Calculated properties

Calculations on Co3InSn2 in No. 191 with r2SCAN yield a volume of 17.2 Å³/atom.